When $\mathrm{Ta_{Cu}}$ in theta-CuAl$_2$ [I4/mcm, no. 140] (6.25% Ta) is calculated with DFT-r2SCAN, the length of lattice vector a is 6.061 Å, the length of lattice vector c is 4.805 Å, the doped-site bond distance d$_{avg}$, averaged over the 10 nearest neighbours is 2.642 Å and the relative variation of the volume per atom is 2.185 %.